DFT results

## AlCo$_2$Cu$_2$GaRu$_2$ (space group P4mm, No. 99)
PET-OMat-S (machine-learned potential) results
volume per atom: 12.5 Å3/atom